SevenNet-l3i5 (machine-learned potential) gives a neutral Rh vacancy (14-fold site) in La3Rh9B2Ge [P-3m1] (30-atom cell, from the pure elements) (remark: doubtful: it relaxed to a cell whose proportions differ from the given one's by over 8%) a formation enthalpy of 1.05 eV. MACE-MPA-0 (machine-learned potential) predicts that the Vac_{Fe}^× defect in FeV2W [Fm-3m, No. 225] (relative to the pure elements, supercell of 32 atoms) has a formation enthalpy of 3.15 eV. rev-vdW-DF2 predicts that the Ar_{i}^× defect in AlAsCaO [P63mc, No. 186] (relative to the pure elements, supercell of 32 atoms) (remark: doubtful: it includes the strain energy of another functional's geometry) has a formation enthalpy of 3.69 eV. r2SCAN+SOC gives the Au_{i}^× defect in Au9LaZn3 [P-1, No. 2] (relative to the pure elements, supercell of 26 atoms) (remark: doubtful: it includes the strain energy of another functional's geometry) a formation enthalpy of 1.30 eV. PBEsol gives the V_{Se}^× defect in Al2SSe2 [Imm2, No. 44] (relative to the pure elements, supercell of 45 atoms) a formation enthalpy of 3.42 eV. HSE06 gives the V_{Sn}^× defect (next to 6 Co) in CoCuSn2 [P-6m2, No. 187] (relative to the pure elements, supercell of 32 atoms) (remark: doubtful: it includes the strain energy of another functional's geometry) a formation enthalpy of 3.42 eV. HSE06 gives a neutral Ni vacancy (5-fold site) in Ca2Ni3GaGe4 [P-4m2] (30-atom cell, from the pure elements) (remark: doubtful: it includes the strain energy of another functional's geometry) a formation enthalpy of 1.21 eV. LDA gives the Co_{Si}^× defect in CoNi3Si8 [Fmmm, No. 69] (relative to the pure elements, supercell of 24 atoms) (remark: doubtful: it includes the strain energy of another functional's geometry) a formation enthalpy of 0.89 eV. PBEsol gives a neutral Co vacancy in Co4PdSe8 [I-4m2] (26-atom cell, from the pure elements) a formation enthalpy of 2.08 eV. LDA predicts that the V_{Li}^× defect (site 6 of 6) in Li3O4Ta [P2/c, No. 13] (relative to the pure elements, supercell of 48 atoms) (remark: doubtful: it includes the strain energy of another functional's geometry) has a formation enthalpy of 5.40 eV. optB88-vdW predicts that a neutral S vacancy (site 8 of 8) in ZrWMo2S8 [P3m1] (36-atom cell, from the pure elements) (remark: doubtful: it includes the strain energy of another functional's geometry) has a formation enthalpy of 2.58 eV. LDA gives a neutral La vacancy in La2Pd2Bi [P4/mbm] (30-atom cell, from the pure elements) (remark: doubtful: it includes the strain energy of another functional's geometry) a formation enthalpy of 3.79 eV. HSE06 gives a neutral Pb vacancy (site 3 of 3) in PbSiO3 [P2/c] (60-atom cell, from the pure elements) (remark: doubtful: it includes the strain energy of another functional's geometry) a formation enthalpy of 5.10 eV. r2SCAN-L gives the Xe_{i}^× defect in AlGa3Y4 [Pmm2, No. 25] (relative to the pure elements, supercell of 32 atoms) (remark: doubtful: it includes the strain energy of another functional's geometry) a formation enthalpy of 5.80 eV. PET-OMat-S (machine-learned potential) predicts that the Zn_{i}^× defect in Ba3Mg2Zn [P4/mmm, No. 123] (relative to the pure elements, supercell of 24 atoms) has a formation enthalpy of 0.47 eV. HSE06+D3(BJ) gives the N_{i}^× defect in TeTi [P4/nmm, No. 129] (in the tellurium-rich limit, using a cell of 32 atoms) (remark: doubtful: it includes the strain energy of another functional's geometry) a formation enthalpy of -1.47 eV.